Calculated properties

Compound	Case	Method	Remark	Onset of the O K-edge absorption (where the cross-section reaches 0.25 Mb, with 1 eV broadening, calibrated to ZnO's measured peak, mean over 32 sites) [eV]	Onset of the O K-edge absorption (where the cross-section reaches 0.25 Mb, with 1 eV broadening, calibrated to ZnO's measured peak, lowest of 32 sites) [eV]	Onset of the O K-edge absorption (where the cross-section reaches 0.25 Mb, with 1 eV broadening, calibrated to ZnO's measured peak, highest of 32 sites) [eV]	Scatter (1σ) of the onset of the O K-edge absorption (over 32 sites) [eV]	Onset of the O K-edge absorption (where the cross-section reaches 0.25 Mb, with 1 eV broadening, calibrated to ZnO's measured peak, mean over the 3 sites where it's bonded to 2 Ga and 1 Zn) [eV]	Onset of the O K-edge absorption (where the cross-section reaches 0.25 Mb, with 1 eV broadening, calibrated to ZnO's measured peak, mean over the 3 sites where it's bonded to 2 In and 2 Zn) [eV]
amorphous InGaZnO4 of low density (5.24 g/cm³)	random O atom, defect-free	LAK with a full core hole on r²SCAN geometries	such values missed their lab check; a learned potential made the glass	532.02	531.27	533.19	0.53	532.59	531.61